a-InGaZnO4 (low density, 5.53 g/cc), Ga atom (bonded to 4 O; 3.40 Å from the defect) at an O vacancy holding one H (charge -1; as H on metal; the missing O was bonded to 1 In, 1 Ga and 2 Zn; nearest metals Ga at 1.9 Å, Zn at 2.0 Å, In at 2.2 Å, Zn at 2.7 Å and Ga at 3.5 Å)
functional: r²SCAN
remark: not checked against measurements; a learned potential made the glass; it may ionize in a larger cell; metals trap two of the electrons, and in HSE06 such forms are almost never as stable as charge +1; without the cell's charged background, about 0.2 eV higher per unit of positive charge; with the core hole its sign may differ
initial-state Ga 1s binding-energy shift (relative to its element's mean in the defect-free film): 0.40 eV
initial-state Ga 1s binding-energy shift (relative to the same atom without the defect): 0.20 eV

non-crystalline In–Ga–Zn oxide with [In]:[Ga]:[Zn] = 4:2:3, Ga atom (neighbours O at 1.84, 1.86 and 1.89 Å; H at 1.52 Å; nearest metal In at 3.05 Å; 1.52 Å from the defect) at an O vacancy holding one H (charge -1; as H on metal; the missing O was bonded to 2 In and 2 Ga; nearest metals In at 1.5 Å, Zn at 1.7 Å, In at 2.3 Å, Ga at 2.8 Å and Ga at 3.7 Å)
functional: r²SCAN
remark: not checked against measurements; a learned potential made the glass; metals trap two of the electrons, and in HSE06 such forms are almost never as stable as charge +1; without the cell's charged background, about 0.2 eV higher per unit of positive charge; with the core hole its sign may differ
initial-state Ga 1s binding-energy shift (relative to its element's mean in the defect-free film): 0.07 eV
initial-state Ga 1s binding-energy shift (relative to the same atom without the defect): -0.20 eV

amorphous In-Ga-Zn oxide (In:Ga:Zn = 3:2:1), Ga atom (neighbours O at 1.83, 1.84, 1.86 and 1.88 Å; nearest metal Zn at 2.88 Å), defect-free, quenched sample 1
functional: r²SCAN
remark: not checked against measurements; a learned potential made the glass
initial-state Ga 1s binding-energy shift (relative to its element's mean in the defect-free film): 0.05 eV

a-GaZnO (Ga:Zn = 5:1), Ga atom (bonded to 4 O; 3.57 Å from the defect) at interstitial H (charge -1; as H on metal; nearest metals Ga at 1.6 Å, Ga at 2.1 Å, Ga at 3.0 Å, Ga at 3.1 Å and Zn at 3.3 Å)
functional: r²SCAN
remark: not checked against measurements; a learned potential made the glass; usually not the lowest form at this charge; includes a lasting rearrangement of the glass; without the cell's charged background, about 0.2 eV higher per unit of positive charge; with the core hole its sign may differ
initial-state Ga 1s binding-energy shift (relative to its element's mean in the defect-free film): 0.26 eV
initial-state Ga 1s binding-energy shift (relative to the same atom without the defect): -0.03 eV

Ga2O3 (amorphous), Ga atom (bonded to 5 O; 3.86 Å from the defect) at interstitial H (charge -1; as H on metal; nearest metals Ga at 1.5 Å, Ga at 3.0 Å, Ga at 3.1 Å, Ga at 3.1 Å and Ga at 3.2 Å)
functional: r²SCAN
remark: not checked against measurements; a learned potential made the glass; usually not the lowest form at this charge; without the cell's charged background, about 0.2 eV higher per unit of positive charge; with the core hole its sign may differ
initial-state Ga 1s binding-energy shift (relative to its element's mean in the defect-free film): -0.41 eV
initial-state Ga 1s binding-energy shift (relative to the same atom without the defect): -0.19 eV

a-GaZnO (Ga:Zn = 2:1), Ga atom (bonded to 5 O; 3.70 Å from the defect) at interstitial H (charge -1; as H on metal; nearest metals Zn at 1.6 Å, Zn at 1.7 Å, Zn at 2.4 Å, Zn at 2.8 Å and Ga at 3.5 Å)
functional: r²SCAN
remark: not checked against measurements; a learned potential made the glass; usually not the lowest form at this charge; includes a lasting rearrangement of the glass; without the cell's charged background, about 0.2 eV higher per unit of positive charge; with the core hole its sign may differ
initial-state Ga 1s binding-energy shift (relative to its element's mean in the defect-free film): -0.75 eV
initial-state Ga 1s binding-energy shift (relative to the same atom without the defect): -0.09 eV

amorphous In-Ga oxide (In:Ga = 1:1), Ga atom (bonded to 4 O; 3.79 Å from the defect) at an O vacancy holding two H (charge +2; as one H on metal and a hydroxyl; the missing O was bonded to 1 In and 2 Ga; nearest metals Ga at 1.8 Å, Ga at 1.9 Å, In at 2.4 Å, Ga at 3.4 Å and In at 3.8 Å)
functional: r²SCAN
remark: not checked against measurements; a learned potential made the glass; without the cell's charged background, about 0.2 eV higher per unit of positive charge; with the core hole its sign may differ
initial-state Ga 1s binding-energy shift (relative to its element's mean in the defect-free film): 0.12 eV
initial-state Ga 1s binding-energy shift (relative to the same atom without the defect): 0.08 eV

amorphous In-Ga-Zn oxide (In:Ga:Zn = 1:3:2), Ga atom (bonded to 4 O; 3.63 Å from the defect) at interstitial H (charge -1; as a hydroxyl; nearest metals Zn at 2.4 Å, Zn at 2.5 Å, Ga at 2.5 Å, Zn at 2.8 Å and In at 3.1 Å)
functional: r²SCAN
remark: not checked against measurements; a learned potential made the glass; metals trap two of the electrons, and in HSE06 such forms are almost never as stable as charge +1; includes a lasting rearrangement of the glass; without the cell's charged background, about 0.2 eV higher per unit of positive charge; with the core hole its sign may differ
initial-state Ga 1s binding-energy shift (relative to its element's mean in the defect-free film): 0.05 eV
initial-state Ga 1s binding-energy shift (relative to the same atom without the defect): -0.10 eV

a-InGaO (In:Ga = 1:2), Ga atom (bonded to 4 O; 3.65 Å from the defect) at an O vacancy (charge +2; the missing O was bonded to 1 In and 2 Ga; nearest metals Ga at 1.7 Å, Ga at 1.9 Å, In at 2.2 Å, In at 3.2 Å and Ga at 3.5 Å)
functional: r²SCAN
remark: not checked against measurements; a learned potential made the glass; without the cell's charged background, about 0.2 eV higher per unit of positive charge; with the core hole its sign may differ
initial-state Ga 1s binding-energy shift (relative to its element's mean in the defect-free film): 0.29 eV
initial-state Ga 1s binding-energy shift (relative to the same atom without the defect): 0.03 eV

non-crystalline In–Ga–Zn oxide with [In]:[Ga]:[Zn] = 2:2:1, Ga atom (bonded to 6 O; 3.55 Å from the defect) at interstitial H (charge -1; as H on metal; nearest metals Zn at 1.8 Å, In at 1.8 Å, Ga at 2.5 Å, Ga at 3.1 Å and In at 3.2 Å)
functional: r²SCAN
remark: not checked against measurements; a learned potential made the glass; usually not the lowest form at this charge; without the cell's charged background, about 0.2 eV higher per unit of positive charge; with the core hole its sign may differ
initial-state Ga 1s binding-energy shift (relative to its element's mean in the defect-free film): -0.10 eV
initial-state Ga 1s binding-energy shift (relative to the same atom without the defect): -0.16 eV

non-crystalline In–Ga–Zn oxide with [In]:[Ga]:[Zn] = 2:3:1, Ga atom (bonded to 4 O; 3.61 Å from the defect) at an O vacancy (charge 0; the missing O was bonded to 1 In, 1 Ga and 1 Zn; nearest metals Ga at 1.4 Å, Zn at 2.0 Å, In at 2.0 Å, In at 3.3 Å and Zn at 3.4 Å)
functional: r²SCAN
remark: not checked against measurements; a learned potential made the glass; with the core hole its sign may differ
initial-state Ga 1s binding-energy shift (relative to its element's mean in the defect-free film): -0.40 eV
initial-state Ga 1s binding-energy shift (relative to the same atom without the defect): 0.17 eV

a-GaZnO (Ga:Zn = 1:2), Ga atom (bonded to 4 O; 3.44 Å from the defect) at an O vacancy (charge +2; the missing O was bonded to 1 Ga and 2 Zn; nearest metals Zn at 2.5 Å, Zn at 2.5 Å, Ga at 2.9 Å, Ga at 3.1 Å and Ga at 3.4 Å)
functional: r²SCAN
remark: not checked against measurements; a learned potential made the glass; includes a lasting rearrangement of the glass; without the cell's charged background, about 0.2 eV higher per unit of positive charge; with the core hole its sign may differ
initial-state Ga 1s binding-energy shift (relative to its element's mean in the defect-free film): -0.15 eV
initial-state Ga 1s binding-energy shift (relative to the same atom without the defect): -0.20 eV

non-crystalline In–Ga–Zn oxide with [In]:[Ga]:[Zn] = 10:1:1, Ga atom (bonded to 4 O; 3.92 Å from the defect) at an O vacancy (charge +2; the missing O was bonded to 3 In; nearest metals In at 2.3 Å, In at 2.5 Å, In at 3.0 Å, In at 3.2 Å and In at 3.5 Å)
functional: r²SCAN
remark: not checked against measurements; a learned potential made the glass; without the cell's charged background, about 0.2 eV higher per unit of positive charge; with the core hole its sign may differ
initial-state Ga 1s binding-energy shift (relative to its element's mean in the defect-free film): 0.40 eV
initial-state Ga 1s binding-energy shift (relative to the same atom without the defect): 0.09 eV

non-crystalline In–Ga–Zn oxide with [In]:[Ga]:[Zn] = 2:1:1, Ga atom (neighbours O at 1.81, 1.82 and 1.91 Å; H at 1.57 Å; nearest metal Ga at 2.85 Å; 1.57 Å from the defect) at an O vacancy holding two H (charge 0; as two H on metals; the missing O was bonded to 1 In, 1 Ga and 2 Zn; nearest metals In at 1.9 Å, Ga at 2.0 Å, Zn at 2.1 Å, Zn at 2.2 Å and Zn at 3.6 Å)
functional: r²SCAN
remark: not checked against measurements; a learned potential made the glass; with the core hole its sign may differ
initial-state Ga 1s binding-energy shift (relative to its element's mean in the defect-free film): 0.16 eV
initial-state Ga 1s binding-energy shift (relative to the same atom without the defect): 0.24 eV

non-crystalline In–Ga–Zn oxide with [In]:[Ga]:[Zn] = 1:4:1, Ga atom (bonded to 4 O; 3.07 Å from the defect) at an O vacancy (charge +2; the missing O was bonded to 1 In and 2 Ga; nearest metals Ga at 2.6 Å, In at 2.7 Å, Ga at 3.1 Å, Ga at 3.3 Å and Zn at 3.4 Å)
functional: r²SCAN
remark: not checked against measurements; a learned potential made the glass; includes a lasting rearrangement of the glass; without the cell's charged background, about 0.2 eV higher per unit of positive charge; with the core hole its sign may differ
initial-state Ga 1s binding-energy shift (relative to its element's mean in the defect-free film): -0.04 eV
initial-state Ga 1s binding-energy shift (relative to the same atom without the defect): -0.04 eV

non-crystalline In–Ga–Zn oxide with [In]:[Ga]:[Zn] = 5:1:6, Ga atom (bonded to 4 O; 3.84 Å from the defect) at interstitial H (charge -1; as H on metal; nearest metals Zn at 1.7 Å, Zn at 1.7 Å, Zn at 1.8 Å, In at 2.9 Å and Zn at 3.3 Å)
functional: r²SCAN
remark: not checked against measurements; a learned potential made the glass; usually not the lowest form at this charge; includes a lasting rearrangement of the glass; without the cell's charged background, about 0.2 eV higher per unit of positive charge; with the core hole its sign may differ
initial-state Ga 1s binding-energy shift (relative to its element's mean in the defect-free film): -0.09 eV
initial-state Ga 1s binding-energy shift (relative to the same atom without the defect): 0.08 eV